K2Si2O5 (dipotassium disilicate) (Cc, No. 9) was studied in PBEsol, where its unit cell dimension a equals 16.578 Å, its lattice constant b equals 11.247 Å, its cell parameter along the c axis equals 9.990 Å and its β angle equals 116.65 °.